{"formula": "CoVCl4", "sg": "Cmcm", "xc": "r²SCAN+rVV10", "computed least direct gap [eV]": 0.92}